crystal & symmetry & method & D(E) averaged from about 0.2 eV below to about 0.2 eV above EF [states/eV per atom] \\
\hline
SrSnNb2O6 & P4/mmm & LDA & 0.302 \\